| Compound | Symmetry | System | Theory | Remark | Result |
|---|---|---|---|---|---|
| tetragonal Ta₄N₅ | I4/m, #87 | interstitial Cd (Cdᵢ) diffusion | DFT (r2SCAN) | not checked against measurements; a lower path may be missing | energy barrier for migration parallel to [001] 3.77 eV; Em (3D), upper bound 4.88 eV; formation energy of the highest transition state for Cd migration, referenced to bulk Cd 8.14 eV |
| Cu2O | Pn-3m | P migration by the interstitial mechanism, path: the lowest for long-range travel, charge +1 | DFT (PBEsol) | not checked against measurements | migration energy 1.13 eV |
| hexagonal TaN | P-62m, #189 | interstitial Co (Coᵢ) diffusion | RPBE on r2SCAN geometries | not checked against measurements | energy barrier for migration parallel to [001] 1.64 eV; Em (3D) 2.59 eV |
| diffusion of the interstitial B along the coincidence interface of NiAl(110) with O-terminated α-quartz SiO2(0001) | - | coincidence-site match of 15:8 surface cells, θ = 30°, SiO₂ strain 2.9%, 0.8% | RPBE | the same calculation in r2SCAN missed its lab check; an idealized interface; a path might leave an antisite behind; some host atoms leave their sites in the lowest form | migration activation energy Ea,m parallel to [001] 1.74 eV; migration activation energy Ea,m parallel to [1-10] 1.74 eV; lowest-direction migration energy relative to bulk 1.57 eV; migration barrier in the easiest direction minus the bulk's, plus the segregation energy -1.61 eV |
| hexagonal Ti₅Si₃ | P6₃/mcm, #193 | vacancy-mediated Y diffusion, substituting for Ti, as a complex with a vacant Ti site | DFT (r2SCAN) | not checked against measurements; an upper bound; activation energies built on it missed their lab check | energy barrier for migration parallel to [001] 2.91 eV; Em (3D), upper bound 4.27 eV; E_saddle,max (solute hops) − E_min (solute–vacancy pair) 1.63 eV |
| tetragonal TiAlN₂ | I4₁/amd, #141 | vacancy-mediated Os diffusion, ordered-alloy cell, substitutional defect at N as a complex with a N monovacancy | optB86b-vdW on r2SCAN geometries | not checked against measurements; activation energies built on it missed their lab check | Em (3D) 3.48 eV; E_saddle,max (solute hops) − E_min (solute–vacancy pair) 0.96 eV |
| alpha-quartz GeO₂ | - | interstitial Ti (Tiᵢ) diffusion, path: the lowest for long-range travel along one line, charge +4 | DFT (PBEsol) | not checked against measurements | migration energy 1.13 eV |
| NbN | P-6m2 | Fe migration by the vacancy mechanism, on N's site, paired with a vacancy of N | optB86b-vdW on r2SCAN geometries | not checked against measurements; activation energies built on it missed their lab check | in-plane migration barrier, (001) plane 3.25 eV; Em (3D), upper bound 5.32 eV; E_saddle,max (solute hops) − E_min (solute–vacancy pair) 2.10 eV |
| cubic AuAl₂ | Fm-3m, #225 | vacancy-mediated Ir diffusion, substituting for Al, as a complex with a vacant Al site | PBEsol on r2SCAN geometries | not checked against measurements; activation energies built on it missed their lab check | Em (3D) 1.88 eV; E_saddle,max (solute hops) − E_min (solute–vacancy pair) 1.88 eV |
| zinc-blende AlAs | F-43m, #216 | interstitial Zn (Znᵢ) diffusion, path: the lowest for long-range travel, charge +2 | DFT (PBEsol) | not checked against measurements | migration energy 0.54 eV; volume of migration, defined as +∂Em/∂p 0.8 Å3; dE_m/dε for in-plane biaxial strain, (001) plane (ε > 0 in tension) -4 meV/%; smallest signed change in migration barrier per unit tensile strain over all orientations, uniaxial stress along [110] -6 meV/%; highest change in migration barrier per unit tensile strain over all orientations, uniaxial stress along [110] 2 meV/% |
| Pd2Si | P-62m | K migration by the vacancy mechanism, on Pd's site, paired with a vacancy of Pd | PBEsol on r2SCAN geometries | not checked against measurements; activation energies built on it missed their lab check | in-plane migration barrier, (001) plane 1.42 eV; Em (3D), upper bound 4.19 eV; E_saddle,max (solute hops) − E_min (solute–vacancy pair) 1.29 eV |
| IrAl | Pm-3m | Ru migration by the vacancy mechanism, starting from Ru on Al's site and a vacancy of Al, whose lowest pair has Ru moved to Ir's site | RPBE on r2SCAN geometries | not checked against measurements; an upper bound; activation energies built on it missed their lab check | Em (3D) 1.88 eV; E_saddle,max (solute hops) − E_min (solute–vacancy pair) 1.63 eV |
| Ru2Al3 | I4/mmm | Cu migration by the vacancy mechanism, on Al's site, paired with a vacancy of Al | optB86b-vdW on r2SCAN geometries | not checked against measurements; an upper bound; activation energies built on it missed their lab check | in-plane migration barrier, (001) plane 0.77 eV; Em (3D), upper bound 2.32 eV; E_saddle,max (solute hops) − E_min (solute–vacancy pair) 0.34 eV |
| orthorhombic IrSi | Pnma, #62 | interstitial Li (Liᵢ) diffusion, cell setting with b < a < c | optB86b-vdW on r2SCAN geometries | not checked against measurements | energy barrier for migration parallel to [010] 1.52 eV; in-plane migration barrier, (100) plane 1.65 eV; Em (3D) 2.15 eV; formation energy of the highest transition state for Li migration, referenced to bulk Li 1.91 eV |
| trigonal Ta₂N | P-31m, #162 | vacancy-mediated Sb diffusion, substituting for Ta, as a complex with a vacant Ta site | RPBE on r2SCAN geometries | not checked against measurements; activation energies built on it missed their lab check | in-plane migration barrier, (001) plane 4.05 eV; Em (3D), upper bound 4.24 eV; E_saddle,max (solute hops) − E_min (solute–vacancy pair) 3.85 eV |
| boundary diffusion of the substitutional-Cu/Rh-site-vacancy pair along the Σ3 (111) symmetric tilt boundary with [1-10] tilt axis in CsCl-type RhAl | - | - | RPBE | not checked against measurements; a path might leave an antisite behind | migration activation energy Ea,m parallel to [1-10] 1.84 eV; migration activation energy Ea,m parallel to [11-2] 1.84 eV; lowest-direction migration energy relative to bulk -1.27 eV; migration barrier in the easiest direction minus the bulk's, plus the segregation energy -2.16 eV |
| cubic TaC | Fm-3m, #225 | vacancy-mediated Fe diffusion, substituting for C, as a complex with a vacant C site | PBEsol on r2SCAN geometries | not checked against measurements; activation energies built on it missed their lab check | Em (3D) 2.36 eV; E_saddle,max (solute hops) − E_min (solute–vacancy pair) 1.46 eV |
| the Ni adatom on Ni/Si-terminated δ-Ni2Si(011) | - | ideal cut, lowest-energy termination | DFT (PBEsol) | the same calculation in r2SCAN missed its lab check on pure metals' adatoms; a lower path may exist; may depend on the cell's size; may not be converged with the cell's size; this ideal face wouldn't be stable in equilibrium | barrier height for migration along the [100] direction 1.35 eV |
| hexagonal Ta₂AlC | P6₃/mmc, #194 | vacancy-mediated Ge diffusion, substituting for Al, as a complex with a vacant Al site | DFT (r2SCAN) | not checked against measurements; activation energies built on it missed their lab check | in-plane migration barrier, (001) plane 0.75 eV; E_saddle,max (solute hops) − E_min (solute–vacancy pair) 0.40 eV |
| hexagonal Ti | P6₃/mmc, #194 | interstitial Li (Liᵢ) diffusion | RPBE on r2SCAN geometries | not checked against measurements; a lower path may be missing; activation energies built on it missed their lab check | energy barrier for migration parallel to [001] 0.14 eV; Em (3D), upper bound 0.38 eV |
| hexagonal HfB₂ | P6/mmm, #191 | interstitial Ni (Niᵢ) diffusion | DFT (r2SCAN) | not checked against measurements | in-plane migration barrier, (001) plane 1.95 eV; Em (3D) 2.38 eV; relative energy of the true interstitial configuration, referenced to the most stable configuration with the atom on a host site 1.84 eV; direct interstitial hopping barrier (no intermediate substitutional configuration) 0.12 eV |
| hexagonal MoC | P-6m2, #187 | vacancy-mediated Cr diffusion, substituting for Mo, as a complex with a vacant Mo site | PBEsol on r2SCAN geometries | not checked against measurements; activation energies built on it missed their lab check | in-plane migration barrier, (001) plane 3.17 eV; Em (3D), upper bound 3.50 eV; E_saddle,max (solute hops) − E_min (solute–vacancy pair) 2.90 eV |
| trigonal W₂C | P-31m, #162 | interstitial Mn (Mnᵢ) diffusion | PBEsol on r2SCAN geometries | not checked against measurements; a lower path may be missing | in-plane migration barrier, (001) plane 1.04 eV; Em (3D), upper bound 1.19 eV; formation energy of the highest transition state for Mn migration, referenced to bulk Mn 4.85 eV |
| TaB2 | P6/mmm | Be migration by the vacancy mechanism, on Ta's site, paired with a vacancy of Ta | PBEsol on r2SCAN geometries | not checked against measurements; activation energies built on it missed their lab check | in-plane migration barrier, (001) plane 5.47 eV; E_saddle,max (solute hops) − E_min (solute–vacancy pair) 5.47 eV |